When BaZnSb2 (P4/nmm) (+2.4% equibiaxial strain in (001)) is calculated with r2SCAN meta-GGA, the strain along the (001) plane normal is -2.080 %.
When ScPd3B (Pm-3m) is calculated with HSE06 hybrid DFT, the average volume per atom is 14.8 Å³/atom.
We ran DFT-LDA on LuSiO (R-3m) and found that its strong optical absorption onset E_onset at 10 μm⁻¹ is 1.754 eV, its R at 589 nm is 39.33 %, its refractive index at 589 nm is 4.078, its optical extinction coefficient at a wavelength of 589 nm is 1.049, its refractive index at 193 nm is 1.355 and its optical extinction coefficient at a wavelength of 193 nm is 1.880.
When CaO2 (I4/mmm) is calculated with DFT-LDA, the average volume per atom is 11.4 Å³/atom.